compound & system & method & remark & oxygen-17 quadrupolar coupling C_Q [MHz] \\
\hline
a-InGaZnO (In:Ga:Zn = 1:4:1) & O atom (bonded to 3 Ga; 3.05 Å from the defect) at an O vacancy (charge +2; the missing O was bonded to 3 Ga; nearest metals Ga at 1.6 Å, Ga at 2.3 Å, Ga at 3.0 Å, Ga at 3.2 Å and Ga at 3.3 Å) & LAK on r2SCAN geometries & such values missed their lab check; a learned potential made the glass; includes a lasting rearrangement of the glass & 5.04 \\
a-InGaZnO (In:Ga:Zn = 1:3:2) & O atom (bonded to 1 In and 3 Zn; 3.14 Å from the defect) at an O vacancy (charge 0; the missing O was bonded to 1 In, 2 Ga and 1 Zn; nearest metals In at 1.6 Å, Ga at 2.0 Å, Zn at 2.1 Å, Ga at 2.2 Å and Zn at 3.6 Å) & LAK on r2SCAN geometries & such values missed their lab check; a learned potential made the glass & -1.48 \\
amorphous gallium-zinc oxide (1:2 Ga:Zn) & O atom (bonded to 3 Ga; 2.83 Å from the defect) at an O vacancy with one H 4.0 Å away (charge -1; as H on metal; the missing O was bonded to 1 Ga and 2 Zn; the metals nearest to the vacant site are Zn at 1.4 Å, Zn at 1.7 Å, Ga at 2.1 Å, Ga at 3.1 Å and Zn at 3.2 Å) & LAK on r2SCAN geometries & such values missed their lab check; a learned potential made the glass; metals trap two of the electrons, and in HSE06 such forms are almost never as stable as charge +1 & 5.22 \\
amorphous gallium-zinc oxide (5:1 Ga:Zn) & O atom (bonded to 3 Ga at 1.85 to 1.91 Å) (the lower in coupling of 2 such), defect-free, quenched sample 6 & r2SCAN with semicore states & such values missed their lab check; a learned potential made the glass & 5.75 \\